First-principles data

Hf3Ni2IrGa3 (P-62m, no. 189)
functional: DFT (r2SCAN)
plasma frequency: 2.94 eV
rms Fermi velocity: 3.38 ×10⁵ m/s
resistivity times mean free path: 21.2 ×10⁻¹⁶ Ω m²
lowest plasma frequency: 1.41 eV
highest plasma frequency: 4.69 eV
resistivity times mean free path along best axis: 8.90 ×10⁻¹⁶ Ω m²

YPd6P4 (P-6m2)
functional: DFT (r2SCAN)
plasma frequency: 3.00 eV
rms Fermi velocity: 4.20 ×10⁵ m/s
resistivity times mean free path: 25.1 ×10⁻¹⁶ Ω m²
lowest plasma frequency: 2.58 eV
highest plasma frequency: 3.71 eV
resistivity times mean free path along best axis: 17.2 ×10⁻¹⁶ Ω m²

Y3Zn4Ge4 (Immm, no. 71)
functional: DFT (r2SCAN)
plasma frequency: 3.68 eV
rms Fermi velocity: 6.28 ×10⁵ m/s
resistivity times mean free path: 24.1 ×10⁻¹⁶ Ω m²
lowest plasma frequency: 3.35 eV
highest plasma frequency: 4.00 eV
resistivity times mean free path along best axis: 22.6 ×10⁻¹⁶ Ω m²

CaRh2Ge2 (I4/mmm, no. 139)
functional: DFT (r2SCAN)
plasma frequency: 4.40 eV
rms Fermi velocity: 7.00 ×10⁵ m/s
resistivity times mean free path: 18.4 ×10⁻¹⁶ Ω m²
lowest plasma frequency: 3.86 eV
highest plasma frequency: 5.31 eV
resistivity times mean free path along best axis: 14.3 ×10⁻¹⁶ Ω m²

Ba3Pt2O9 (R-3c, no. 167)
functional: DFT (r2SCAN)
plasma frequency: 0.89 eV
rms Fermi velocity: 1.32 ×10⁵ m/s
resistivity times mean free path: 89.6 ×10⁻¹⁶ Ω m²
lowest plasma frequency: 0.43 eV
highest plasma frequency: 1.41 eV
resistivity times mean free path along best axis: 37.7 ×10⁻¹⁶ Ω m²

Ho2Mo2C3 (C2/m)
functional: DFT (r2SCAN)
plasma frequency: 2.93 eV
rms Fermi velocity: 4.87 ×10⁵ m/s
resistivity times mean free path: 29.8 ×10⁻¹⁶ Ω m²
lowest plasma frequency: 2.32 eV
highest plasma frequency: 3.38 eV
resistivity times mean free path along best axis: 23.2 ×10⁻¹⁶ Ω m²

Ru4Al13 (C2/m, no. 12)
functional: DFT (r2SCAN)
plasma frequency: 3.20 eV
rms Fermi velocity: 4.71 ×10⁵ m/s
resistivity times mean free path: 24.4 ×10⁻¹⁶ Ω m²
lowest plasma frequency: 1.86 eV
highest plasma frequency: 4.73 eV
resistivity times mean free path along best axis: 12.3 ×10⁻¹⁶ Ω m²

LaSc2Zn6 (P6/mmm)
functional: DFT (r2SCAN)
plasma frequency: 4.04 eV
rms Fermi velocity: 4.43 ×10⁵ m/s
resistivity times mean free path: 14.8 ×10⁻¹⁶ Ω m²
lowest plasma frequency: 3.25 eV
highest plasma frequency: 5.28 eV
resistivity times mean free path along best axis: 9.36 ×10⁻¹⁶ Ω m²